Simulation summary

We ran DFT (PBEsol) on Li2MgSnTe4 (P2/m) and found that its electronic density of states near the Fermi level (within about 0.2 eV) is 0.480 states/eV per atom.

We ran SG4 on AuAlS2 (I4/mcm) (on the lattice of InAlS2) and found that its electronic density of states near the Fermi level (within about 0.2 eV) is 0.215 states/eV per atom.

When MnPb<sub>4</sub> (Im-3m, #229) is calculated with PBEsol+SOC, the electronic density of states near the Fermi level (within about 0.2 eV) is 0.494 states/eV per atom, the largest atomic spin magnetic moment is 3.510 Bohr magnetons and the maximum magnitude of the site-projected orbital moment is 0.126 Bohr magnetons.

When Ta<sub>4</sub>AlGe (I422, #97) is calculated with rev-vdW-DF2, the electronic density of states near the Fermi level (within about 0.2 eV) is 0.617 states/eV per atom.

When Fe<sub>4</sub>Al<sub>3</sub> (I4/mmm, #139) is calculated with DFT-LDA, the electronic density of states near the Fermi level (within about 0.2 eV) is 0.733 states/eV per atom, the spin polarization ratio near the Fermi energy is -15.82 % and the largest atomic spin magnetic moment is 2.101 Bohr magnetons.

We ran DFT (PBEsol) on CaMn<sub>2</sub>As<sub>2</sub> (P-3m1, #164) (under biaxial strain of +1% in the (0001) plane) (remark: not the ground state) and found that its electronic density of states near the Fermi level (within about 0.2 eV) is 0.694 states/eV per atom, its spin polarization ratio near the Fermi energy is 2.31 %, its largest atomic spin magnetic moment is 2.266 Bohr magnetons, its strain energy per atom is 1.859 meV per atom and its average in-plane stress (σ<sub>xx</sub> + σ<sub>yy</sub>)/2 (tensile > 0) is 1.493 GPa.

When EuC2 (I4/mmm) is calculated with r2SCAN meta-GGA (remark: doubtful: the average over energy may be far from the value at the Fermi level itself, and can even change the other way), the electronic density of states near the Fermi level (within about 0.2 eV) is 1.536 states/eV per atom, the Fermi-surface average of v<sub>F</sub> is 0.809 10⁵ m/s and the spin polarization ratio near the Fermi energy is 93.32 %.

When SrCoSi<sub>6</sub> (P4/mmm, #123) (lattice parameters set to SrCoAl<sub>6</sub> values) is calculated with DFT (PBEsol) (remark: doubtful: a control may not isolate what it is meant to, or may not be quite as described), the electronic density of states near the Fermi level (within about 0.2 eV) is 0.343 states/eV per atom.

We ran DFT-LDA on KZn4Sb3 (P4/mmm) and found that its electronic density of states near the Fermi level (within about 0.2 eV) is 0.115 states/eV per atom.

We ran r²SCAN+rVV10 on RuNiAgAl<sub>2</sub> (I4mm, #107) (under biaxial strain of +2.25% in the (001) plane) (remark: doubtful: the average over energy may be far from the value at the Fermi level itself, and can even change the other way) and found that its electronic density of states near the Fermi level (within about 0.2 eV) is 0.389 states/eV per atom.

We ran HSE06 hybrid DFT on HfSnSe<sub>2</sub>Te<sub>2</sub> (C2/m, #12) and found that its electronic density of states near the Fermi level (within about 0.2 eV) is 0.312 states/eV per atom.

When SrMgZnGa<sub>2</sub> (I-4m2, #119) (under biaxial strain of -0.75% in the (110) plane) is calculated with r²SCAN+SOC, the electronic density of states near the Fermi level (within about 0.2 eV) is 0.384 states/eV per atom, the strain energy per atom is 0.848 meV per atom and the average in-plane stress (σ<sub>xx</sub> + σ<sub>yy</sub>)/2 (tensile > 0) is -0.814 GPa.

We ran DFT-LDA on YGa<sub>3</sub> (Pm-3m, #221) and found that its electronic density of states near the Fermi level (within about 0.2 eV) is 0.396 states/eV per atom and its Fermi-surface average of v<sub>F</sub> is 7.574 10⁵ m/s.

We ran LAK on CoAgSn<sub>4</sub> (P4/mmm, #123) and found that its electronic density of states near the Fermi level (within about 0.2 eV) is 0.557 states/eV per atom.

We ran AM05 on Sc<sub>6</sub>Ga<sub>2</sub>N (Fm-3m, #225) (under biaxial strain of +1% in the (001) plane) and found that its electronic density of states near the Fermi level (within about 0.2 eV) is 0.886 states/eV per atom.

When Sc<sub>3</sub>Pt<sub>2</sub>Zn (P4/mmm, #123) is calculated with HISS (remark: doubtful), the electronic density of states near the Fermi level (within about 0.2 eV) is 0.345 states/eV per atom.

We ran r2SCAN meta-GGA on Cu5In (P-62m) and found that its electronic density of states near the Fermi level (within about 0.2 eV) is 0.283 states/eV per atom.

We ran WC on CsCl-type RuSi (-1.2% [111] uniaxial strain) and found that its electronic density of states near the Fermi level (within about 0.2 eV) is 0.112 states/eV per atom.

We ran r2SCAN meta-GGA on Ag3InCu2Sn2 (Amm2) (on the lattice of Ag3AuCu2Sn2) and found that its electronic density of states near the Fermi level (within about 0.2 eV) is 0.249 states/eV per atom.

When ZrNb<sub>2</sub>WP<sub>4</sub> (Pmm2, #25) is calculated with DFT (PBEsol), the electronic density of states near the Fermi level (within about 0.2 eV) is 0.373 states/eV per atom, the Hill shear modulus is 110.9 GPa, the VRH-averaged elastic modulus E is 280.5 GPa, the Poisson's ratio from the Hill-averaged bulk and shear moduli is 0.264, the isotropic aggregate V<sub>P</sub> is 6.708 km s⁻¹ and the polycrystalline transverse sound velocity is 3.796 km s⁻¹.

When Ta2Ni (I4/mmm) is calculated with r2SCAN meta-GGA, the electronic density of states near the Fermi level (within about 0.2 eV) is 0.963 states/eV per atom and the Fermi-surface average of v<sub>F</sub> is 3.871 10⁵ m/s.

We ran SCAN on Ti<sub>3</sub>Au (P4/mmm, #123) and found that its electronic density of states near the Fermi level (within about 0.2 eV) is 0.982 states/eV per atom and its Fermi-surface average of v<sub>F</sub> is 2.057 10⁵ m/s.

We ran r2SCAN meta-GGA on VP<sub>4</sub> (C2/c, #15) (under biaxial strain of -2.4% in the (100) plane, other dimensions fixed) and found that its electronic density of states near the Fermi level (within about 0.2 eV) is 0.417 states/eV per atom, its strain energy per atom is 16.36 meV per atom and its average in-plane stress (σ<sub>xx</sub> + σ<sub>yy</sub>)/2 (tensile > 0) is -7.362 GPa.

When Nb<sub>2</sub>W<sub>2</sub>C<sub>3</sub> (Imm2, #44) is calculated with vdW-DF2, the electronic density of states near the Fermi level (within about 0.2 eV) is 0.446 states/eV per atom.

When LaPdGeC (P4/nmm, #129) is calculated with rev-vdW-DF2, the electronic density of states near the Fermi level (within about 0.2 eV) is 0.407 states/eV per atom.

When CoMg (Pm-3m) is calculated with WC, the electronic density of states near the Fermi level (within about 0.2 eV) is 1.669 states/eV per atom, the Fermi-surface average of v<sub>F</sub> is 2.291 10⁵ m/s, the spin polarization ratio near the Fermi energy is -82.95 % and the largest atomic spin magnetic moment is 0.765 Bohr magnetons.

When Zn<sub>2</sub>LaS<sub>3</sub> (P-3m1, #164) is calculated with r2SCAN meta-GGA, the electronic density of states near the Fermi level (within about 0.2 eV) is 0.325 states/eV per atom.

We ran rMS-RPBEl on CaMg2Au2 (I4/mmm) and found that its electronic density of states near the Fermi level (within about 0.2 eV) is 0.415 states/eV per atom.

When Ga3AlP2Sb2 (P3m1) (-1% uniaxial strain along [11-20]) is calculated with SCAN, the electronic density of states near the Fermi level (within about 0.2 eV) is 0.029 states/eV per atom.

We ran HSE12 on ordered Sn<sub>0.25</sub>Ge<sub>0.75</sub> (R-3m, #166) (+3% [11-20] uniaxial strain) and found that its electronic density of states near the Fermi level (within about 0.2 eV) is 0.022 states/eV per atom, its strain energy per atom is 7.587 meV per atom and its uniaxial stress (tension positive) is 3.102 GPa.

We ran optPBE-vdW on Nb<sub>6</sub>PtAl (Pm-3, #200) and found that its electronic density of states near the Fermi level (within about 0.2 eV) is 1.521 states/eV per atom.

When Be<sub>5</sub>Cu (F-43m, #216) (lattice parameters set to Be<sub>5</sub>Pd values) is calculated with HSE06 hybrid DFT, the electronic density of states near the Fermi level (within about 0.2 eV) is 0.128 states/eV per atom.